VHf3CN3 (I4mm, No. 107), fixed Hf3ZrCN3 cell | DFT-PBE | mean nearest-neighbour distance: 2.223 Å | avg. NN distance at the V site (6 neighbors): 2.307 Å